crystal & case & functional & remark & result \\
\hline
Pd segregated at the Σ9 (114)[11̄0] symmetric tilt grain boundary in bcc Mo & one solute atom per 0.84 nm² & r2SCAN & not checked against measurements & E_seg^FS (substitutional site in bulk Mo → as-cleaved surface site, negative = bound) -1.89 eV \\
Al at the coincidence interface of Mo(110) with TiN(001) & one solute atom per 0.84 nm², matched at 12:10 surface cells, rotated by 26.2°, TiN strained by -1.9% and -4.1% & r2SCAN & not checked against measurements; an idealized interface, with no sites tried inside the TiN; the fracture surfaces are metastable & free-surface segregation energy of a solute from a substitutional site in bulk Mo to the Mo fracture surface (negative if bound) -1.03 eV \\